harmonic transition-state theory on r²SCAN+rVV10//rev-vdW-DF2 gives the reaction Ir(CH2CHCHCH2)(Cp)* → Ir(CH2CHCCH2)(Cp)* + H* on Ir(211) precovered with 7.7 NH per nm² (1.82 nm² cell) (remark: the same calculation in rev-vdW-DF2 missed its lab check on clean surfaces' barriers; the barrier may be too high, as the path starts above the reactants' lowest state; may be too fast, as any rise to the separated fragments isn't counted) a 200 °C forward rate constant, log10(k/s⁻¹) of 3.2, a 300 °C forward rate constant, log10(k/s⁻¹) of 4.9 and a 400 °C forward rate constant, log10(k/s⁻¹) of 6.1.